* a Si dangling bond (backed by two Si and one O) near the interface of SiO2 on Si(001) (model 3), 0.7 Å into the Si from interface 2, total charge 0, reaction: Si• + H2O → Si-OH + H: r²SCAN+rVV10 (remark: one path at one site in one model; the bonds that change differ from those named; the released atom ends up bonded, not free; only one step of a longer route, starting from an intermediate; not checked against measurements) E_TS relative to neutral DB + H2O(g) 0.57 eV